Formula; Space group; Case; Theory; Remark; Energy relative to the unstrained cell [meV/atom]; Mean in-plane stress, positive in tension [GPa]
Ag2 Ca1 Mg2; I4/mmm; -1% (100) biaxial strain; HSE; doubtful: the k-mesh, or the interpolation on it, may be too coarse; -0.308; 0.270